Simulation summary

HSE06//r2SCAN+rVV10 predicts that the surface obtained from bare a-InGaZnO₄ by exchanging 6.0 O per nm² for 2 Cl apiece (1.16 nm² slab cell) (remark: a rebuilt layer, which a real surface needn't reach; one patch of a glass that a learned potential made) has an E_HOMO of the slab's top half (vs. vacuum level) of -8.81 eV and a LUMO level of the upper half of the slab relative to vacuum of -4.55 eV. r2SCAN+rVV10 predicts that a rearranged form of α-cristobalite SiO2(101) with NH2 (1.63 nm² cell) (remark: the surface is metastable, as it has a lower form) has an E_HOMO of the slab's top half (vs. vacuum level) of -5.96 eV and a LUMO level of the upper half of the slab relative to vacuum of -0.47 eV. r2SCAN+rVV10 predicts that hydroxylated MgO(111), with 13.1 bridging OH per nm², after adsorbing 2.2 HF per nm² (0.92 nm² cell) (remark: a rebuilt layer, which a real surface needn't reach) has an E_HOMO of the slab's top half (vs. vacuum level) of -5.10 eV and a LUMO level of the upper half of the slab relative to vacuum of -0.96 eV. r2SCAN+rVV10 predicts that HCl-dosed hydroxylated m-HfO₂(001), 7.6 bridging OH/nm² before dosing and 7.6 HCl/nm² adsorbed (1.05 nm² slab cell) has an E_HOMO of the slab's top half (vs. vacuum level) of -8.01 eV and a LUMO level of the upper half of the slab relative to vacuum of -3.67 eV. r2SCAN+rVV10 gives β-Si₃N₄(0001) terminated by 6.0 OH and 6.0 NH per nm², after substitution of 2.0 OH per nm² by Cl (1.50 nm² slab cell) (remark: the starting surface has a lower form) an E_HOMO of the slab's top half (vs. vacuum level) of -6.60 eV and a LUMO level of the upper half of the slab relative to vacuum of -1.28 eV. HSE06//r2SCAN+rVV10 gives initially clean Ge(100)-p(2×2) with buckled dimers after adsorption of 1.6 N atoms per nm² (1.28 nm² slab cell) (remark: a rebuilt layer, which a real surface needn't reach; r2SCAN+rVV10 missed its lab check on level shifts) an E_HOMO of the slab's top half (vs. vacuum level) of -5.09 eV and a LUMO level of the upper half of the slab relative to vacuum of -4.04 eV. r2SCAN+rVV10 predicts that initially bare α-MoO3(010), after adsorbing 10.8 HF per nm² (1.29 nm² cell) (remark: a rebuilt layer, which a real surface needn't reach; the slab may be too thin) has an E_HOMO of the slab's top half (vs. vacuum level) of -8.70 eV and a LUMO level of the upper half of the slab relative to vacuum of -6.30 eV. r2SCAN+rVV10 gives AlN(10-10), with one OH on each top Al and one H on each top N, after replacing 2.2 OH per nm² by F (0.93 nm² slab cell) (remark: the starting surface has a lower form) an E_HOMO of the slab's top half (vs. vacuum level) of -7.40 eV and a LUMO level of the upper half of the slab relative to vacuum of -2.28 eV. r2SCAN+rVV10 gives initially bare amorphous Al2O3, after replacing 7.2 O per nm² by 2 F each (1.11 nm² cell) (remark: a rebuilt layer, which a real surface needn't reach; one patch of a glass that a learned potential made; the slab may be too thin) an E_HOMO of the slab's top half (vs. vacuum level) of -8.60 eV and a LUMO level of the upper half of the slab relative to vacuum of -3.77 eV. r2SCAN+rVV10 predicts that OH-covered bixbyite-type In₂O₃(111) with 3.4 nm⁻² bridge-bonded OH, after one-for-one Br-for-OH exchange of 2.3 OH nm⁻² (1.78 nm² slab cell) has an E_HOMO of the slab's top half (vs. vacuum level) of -7.06 eV and a LUMO level of the upper half of the slab relative to vacuum of -5.16 eV. HSE06//r2SCAN+rVV10 predicts that a rearranged fluorine-terminated β-Ga₂O₃(010) slab (terminal and bridging F) after HF adsorption at 2.9 molecules nm⁻² (1.37 nm² slab cell) (remark: a rebuilt layer, which a real surface needn't reach) has an E_HOMO of the slab's top half (vs. vacuum level) of -9.31 eV and a LUMO level of the upper half of the slab relative to vacuum of -4.70 eV. HSE06//r2SCAN+rVV10 predicts that bare InP(110) following chlorine adsorption, 4.1 × 10¹⁴ cm⁻² Cl added (1.47 nm² slab cell) (remark: a rebuilt layer, which a real surface needn't reach; r2SCAN+rVV10 missed its lab check on level shifts) has an E_HOMO of the slab's top half (vs. vacuum level) of -6.94 eV and a LUMO level of the upper half of the slab relative to vacuum of -5.14 eV. HSE06//r2SCAN+rVV10 predicts that the 2×1 dimer-reconstructed (100) face of Si₀.₅Ge₀.₅, with one H bonded to each dimer atom, once it has adsorbed 6.5 × 10¹⁴ O cm⁻² (1.23 nm² slab cell) (remark: a rebuilt layer, which a real surface needn't reach; one random arrangement of the alloy; r2SCAN+rVV10 missed its lab check on level shifts) has an E_HOMO of the slab's top half (vs. vacuum level) of -5.53 eV and a LUMO level of the upper half of the slab relative to vacuum of -3.40 eV. HSE06//r2SCAN+rVV10 gives Si(110) with one H on every top Si atom after H→Cl exchange of 7.2 per nm² (1.25 nm² slab cell) (remark: r2SCAN+rVV10 missed its lab check on level shifts) an E_HOMO of the slab's top half (vs. vacuum level) of -6.19 eV and a LUMO level of the upper half of the slab relative to vacuum of -4.59 eV. HSE06//r2SCAN+rVV10 gives hydroxylated monoclinic ZrO₂(1̄11), with 4.5 bridging OH per nm², after replacing 1.5 OH per nm² by F (1.33 nm² slab cell) an E_HOMO of the slab's top half (vs. vacuum level) of -7.37 eV and a LUMO level of the upper half of the slab relative to vacuum of -1.87 eV. HSE06//r2SCAN+rVV10 gives hydroxylated wz-ZnO(0001) with a bridging OH density of 5.6 nm⁻², after HF adsorption to 5.5 nm⁻² (1.08 nm² slab cell) (remark: a rebuilt layer, which a real surface needn't reach; the polar slab has an unscreened field) an E_HOMO of the slab's top half (vs. vacuum level) of -8.36 eV and a LUMO level of the upper half of the slab relative to vacuum of -5.35 eV. HSE06//r2SCAN+rVV10 predicts that OH-covered bixbyite-type Y₂O₃(111) with 3.1 nm⁻² bridge-bonded OH, after one-for-one Cl-for-OH exchange of 3.1 OH nm⁻² (1.94 nm² slab cell) has an E_HOMO of the slab's top half (vs. vacuum level) of -7.59 eV and a LUMO level of the upper half of the slab relative to vacuum of -2.03 eV. r2SCAN+rVV10 predicts that 4H-SiC(0001), with one H on each top Si atom, after adsorbing 24.4 O per nm² (0.98 nm² cell) (remark: a rebuilt layer, which a real surface needn't reach; on the hexagonally stacked one of this polytype's two terraces; this method missed its lab check on level shifts) has an E_HOMO of the slab's top half (vs. vacuum level) of -5.74 eV and a LUMO level of the upper half of the slab relative to vacuum of -2.84 eV.